{"compound": "ordered PbSe0.8Te0.2", "space_group": "R-3m, #166", "method": "OFR2", "remark": "doubtful: it includes the strain energy of another functional's geometry", "energy of formation [eV per atom]": -0.59}
{"compound": "CuPbSeTe", "space_group": "Pmc21, #26", "system": "at the lattice parameters of SnPbSeTe", "method": "rVV10", "density of states within about 0.4 eV of the Fermi level [states/eV per atom]": 0.789, "highest zone-centre vibration of the computed cell [cm⁻¹]": 204.6}
{"compound": "wurtzite indium antimonide", "space_group": "P63mc, #186", "system": "[0001] axis strained by +1.5%, remaining dimensions unchanged", "method": "r²SCAN", "energy relative to the unstrained cell [meV/atom]": 2.043, "uniaxial stress, positive in tension [GPa]": 1.229}
{"compound": "Ca2Pd3As", "space_group": "R-3m, #166", "method": "SevenNet-l3i5 (machine-learned potential)", "shear modulus (Hill average) [GPa]": 28.57, "Young's modulus (Hill average) [GPa]": 77.72, "elastic constant C11 [GPa]": 137.5, "elastic constant C12 [GPa]": 66.65, "elastic constant C13 [GPa]": 69.23, "elastic constant C33 [GPa]": 150.5}
{"compound": "CaFe2Si2", "space_group": "I4/mmm, #139", "system": "[100] axis strained by +2%, remaining dimensions unchanged", "method": "HSE", "calculated band gap [eV]": 0.00}
{"compound": "SrMgO2", "space_group": "P3121, #152", "method": "HSE", "calculated smallest direct gap [eV]": 4.968, "shear modulus (Hill average) [GPa]": 42.73, "Young's modulus (Hill average) [GPa]": 111.4, "elastic constant C11 [GPa]": 159.9, "elastic constant C12 [GPa]": 77.47, "elastic constant C13 [GPa]": 57.37}
{"compound": "Cd5Se3Te2", "space_group": "Imm2", "method": "HSE", "remark": "without LO-TO splitting", "top optical phonon [cm⁻¹]": 188}
{"compound": "ordered Ba0.5Sr0.5Mg2Ag3", "space_group": "P6/mmm, #191", "system": "biaxially strained by +3% in the (10-10) plane", "method": "r²SCAN", "remark": "doubtful", "energy relative to the unstrained cell [meV/atom]": 11.87}